* ordered Mg0.125Cd0.5Hg0.375Te in P3m1, trigonal: r2SCAN atomic volume 35.2 Å³ per atom